bixbyite indium(III) oxide, Al_In center, indium site of S₆ point symmetry, defect with charge +2 e by HSE06 (remark: rough, as an atom is too loosely held to be harmonic) => Al–O stretching force constant for the nearest O atom 8.1 eV/Å², Al–O stretching force constant for the 2nd nearest O atom 7.3 eV/Å², k_stretch(Al–O) for the 3rd nearest O 9.3 eV/Å², Al–O stretching force constant for the 4th nearest O atom 0.1 eV/Å², Al–O stretching force constant for the 5th nearest O atom -0.7 eV/Å², Al–O stretching force constant for the 6th nearest O atom -0.4 eV/Å²